According to transition-state theory on r²SCAN+rVV10, the etch step (*Si)2(*SiCl)SnCl + Cl2(g) → (*Si)(*SiCl)SnCl2 + *SiCl (Cl2 breaking the Sn-Si back bond; Sn in place of the reacting Si atom) on Si(100)-(2×1):Cl with one Cl per dimer atom (1.18 nm² cell) (remark: this method missed its lab check on barriers; a higher saddle may lie on the way; a lower path may exist) has a log10 of the reaction rate per free site in s⁻¹ from the gas phase at 1 Torr and 25 °C of -3.4, a log10 of the reaction rate per free site in s⁻¹ from the gas phase at 1 Torr and 250 °C of -1.1, a log10 of the reaction rate per free site in s⁻¹ from the gas phase at 1 Torr and 600 °C of 0.3, a log10 of the elementary-step rate constant in s⁻¹ from the adsorbed state at T = 25 °C of 3.0 and a log10 of the elementary-step rate constant in s⁻¹ from the adsorbed state at T = 250 °C of 6.6.